Calculated properties

GGA-PBEsol run on VGeP (I4mm, no. 107) finished: elastic constant C13 = 80.47 GPa, elastic constant C33 = 220.4 GPa, elastic constant C44 = 130.6 GPa, Poisson's ratio (Hill average) = 0.184, longitudinal speed of sound in a polycrystal = 6.921 km/s, transverse speed of sound in a polycrystal = 4.306 km/s
GGA-PBEsol run on Cd₅S₂Se₂Te (I4̄m2, no. 119) finished: elastic constant C13 = 46.62 GPa, elastic constant C33 = 62.07 GPa, elastic constant C44 = 22.02 GPa, Poisson's ratio (Hill average) = 0.365, longitudinal speed of sound in a polycrystal = 3.681 km/s, transverse speed of sound in a polycrystal = 1.697 km/s
GGA-PBEsol run on AgSn₂Sb (R3m, no. 160) finished: elastic constant C13 = 56.42 GPa, elastic constant C33 = 76.26 GPa, elastic constant C44 = 20.00 GPa, Drude plasma energy (mean over directions) = 7.011 eV, Drude plasma energy (in the basal plane) = 5.802 eV, Drude plasma energy (along c) = 8.953 eV
vdW-DF run on Cd₃HgS₃Te (R3m, no. 160) finished: elastic constant C13 = 37.54 GPa, elastic constant C33 = 74.10 GPa, elastic constant C44 = 10.07 GPa, Poisson's ratio (Hill average) = 0.395, longitudinal speed of sound in a polycrystal = 3.446 km/s, transverse speed of sound in a polycrystal = 1.436 km/s
GGA-PBEsol run on La₂N (P3̄m1, no. 164) finished: elastic constant C13 = 16.86 GPa, elastic constant C33 = 62.21 GPa, elastic constant C44 = 1.68 GPa, Drude plasma energy (mean over directions) = 3.609 eV, Drude plasma energy (in the basal plane) = 3.894 eV, Drude plasma energy (along c) = 2.959 eV
GGA-PBEsol run on HfSnS₄ (I4̄, no. 82) finished: elastic constant C13 = 13.91 GPa, elastic constant C33 = 28.36 GPa, elastic constant C44 = 10.59 GPa, Poisson's ratio (Hill average) = 0.253, longitudinal speed of sound in a polycrystal = 2.150 km/s, transverse speed of sound in a polycrystal = 1.236 km/s
HISS+SOC run on BaGa2O4 (I41/a) finished: elastic constant C13 = 110.9 GPa, elastic constant C33 = 279.5 GPa, elastic constant C44 = 18.33 GPa, Poisson's ratio (Hill average) = 0.395, longitudinal speed of sound in a polycrystal = 5.100 km/s, transverse speed of sound in a polycrystal = 2.124 km/s
HISS run on MgPbHg₂S₄ (I4̄2m, no. 121) finished: elastic constant C13 = 49.71 GPa, elastic constant C33 = 60.28 GPa, elastic constant C44 = 5.73 GPa, Poisson's ratio (Hill average) = 0.440, longitudinal speed of sound in a polycrystal = 3.327 km/s, transverse speed of sound in a polycrystal = 1.093 km/s
GGA-PBEsol run on Al3N2P (P31m) finished: elastic constant C13 = 79.36 GPa, elastic constant C33 = 269.7 GPa, elastic constant C44 = 65.11 GPa, Poisson's ratio (Hill average) = 0.276, Vickers hardness (empirical estimate) = 11.30 GPa, longitudinal speed of sound in a polycrystal = 9.094 km/s
GGA-PBEsol run on Cs₃AsS₃ (R3m, no. 160) finished: elastic constant C13 = 12.62 GPa, elastic constant C33 = 43.80 GPa, elastic constant C44 = 7.68 GPa, Poisson's ratio (Hill average) = 0.298, longitudinal speed of sound in a polycrystal = 2.352 km/s, transverse speed of sound in a polycrystal = 1.262 km/s
HSE run on BaEu4Cd (P4/mmm) (remark: doubtful: it relaxed to a cell whose proportions differ from the given one's by over 8%) finished: elastic constant C13 = 7.97 GPa, elastic constant C33 = 22.90 GPa, elastic constant C44 = 11.43 GPa, largest spin moment on one atom = 7.380 μB, Poisson's ratio (Hill average) = 0.242, longitudinal speed of sound in a polycrystal = 2.196 km/s
GGA-PBEsol run on BeZnS2 (I-42d) finished: elastic constant C13 = 66.66 GPa, elastic constant C33 = 125.5 GPa, elastic constant C44 = 62.73 GPa, Poisson's ratio (Hill average) = 0.270, longitudinal speed of sound in a polycrystal = 6.597 km/s, transverse speed of sound in a polycrystal = 3.704 km/s
HSE run on TaNb₂Ga (P4/mmm, no. 123) finished: elastic constant C13 = 120.1 GPa, elastic constant C33 = 298.2 GPa, elastic constant C44 = 80.55 GPa, Poisson's ratio (Hill average) = 0.301, longitudinal speed of sound in a polycrystal = 5.310 km/s, transverse speed of sound in a polycrystal = 2.833 km/s
GGA-PBEsol run on CsBrCl₂ (R3̄m, no. 166) finished: elastic constant C13 = 3.14 GPa, elastic constant C33 = 35.95 GPa, elastic constant C44 = 4.39 GPa, Poisson's ratio (Hill average) = 0.281, longitudinal speed of sound in a polycrystal = 2.372 km/s, transverse speed of sound in a polycrystal = 1.309 km/s
HSE run on Mg2TaIn (P4/mmm) finished: elastic constant C13 = 46.10 GPa, elastic constant C33 = 154.2 GPa, elastic constant C44 = 65.06 GPa, Poisson's ratio (Hill average) = 0.222, longitudinal speed of sound in a polycrystal = 4.784 km/s, transverse speed of sound in a polycrystal = 2.860 km/s
GGA-PBEsol run on Li₂BaCaAs₂ (P3̄m1, no. 164) finished: elastic constant C13 = 24.27 GPa, elastic constant C33 = 68.90 GPa, elastic constant C44 = 34.90 GPa, Poisson's ratio (Hill average) = 0.195, longitudinal speed of sound in a polycrystal = 4.628 km/s, transverse speed of sound in a polycrystal = 2.848 km/s
GGA-PBEsol run on Ta2MoRh (P4/mmm) finished: elastic constant C13 = 174.8 GPa, elastic constant C33 = 396.8 GPa, elastic constant C44 = 84.38 GPa, Poisson's ratio (Hill average) = 0.343, longitudinal speed of sound in a polycrystal = 5.032 km/s, transverse speed of sound in a polycrystal = 2.460 km/s
GGA-PBEsol run on MnIr2Al3 (P4/mmm) finished: elastic constant C13 = 144.7 GPa, elastic constant C33 = 273.1 GPa, elastic constant C44 = 143.0 GPa, largest spin moment on one atom = 1.623 μB, Poisson's ratio (Hill average) = 0.264, longitudinal speed of sound in a polycrystal = 5.690 km/s
GGA-PBEsol run on CaZn₂Si (R3̄m, no. 166) finished: elastic constant C13 = 32.64 GPa, elastic constant C33 = 62.10 GPa, elastic constant C44 = 29.91 GPa, Drude plasma energy (mean over directions) = 5.490 eV, Drude plasma energy (in the basal plane) = 5.670 eV, Drude plasma energy (along c) = 5.111 eV
r²SCAN run on LuTe (P6̄m2, no. 187) finished: elastic constant C13 = 46.30 GPa, elastic constant C33 = 148.6 GPa, elastic constant C44 = 60.18 GPa, Poisson's ratio (Hill average) = 0.240, longitudinal speed of sound in a polycrystal = 3.711 km/s, transverse speed of sound in a polycrystal = 2.170 km/s
GGA-PBEsol run on YScTi (I4mm, no. 107) finished: elastic constant C13 = 49.69 GPa, elastic constant C33 = 82.68 GPa, elastic constant C44 = 38.64 GPa, Drude plasma energy (mean over directions) = 3.475 eV, Drude plasma energy (in the basal plane) = 3.846 eV, Drude plasma energy (along c) = 2.579 eV
GGA-PBEsol run on WTaSi₂ (P6̄m2, no. 187) finished: elastic constant C13 = 205.4 GPa, elastic constant C33 = 354.2 GPa, elastic constant C44 = 172.4 GPa, Drude plasma energy (mean over directions) = 5.033 eV, Drude plasma energy (in the basal plane) = 5.279 eV, Drude plasma energy (along c) = 4.499 eV
GGA-PBEsol run on Y₃NiLi₂Al₃ (P6̄2m, no. 189) finished: elastic constant C13 = 42.84 GPa, elastic constant C33 = 107.9 GPa, elastic constant C44 = 39.89 GPa, largest spin moment on one atom = 0.038 μB, Poisson's ratio (Hill average) = 0.265, longitudinal speed of sound in a polycrystal = 5.056 km/s
GGA-PBEsol run on RbMg4P3 (P4/mmm) finished: elastic constant C13 = 9.10 GPa, elastic constant C33 = 44.10 GPa, elastic constant C44 = 5.35 GPa, Poisson's ratio (Hill average) = 0.272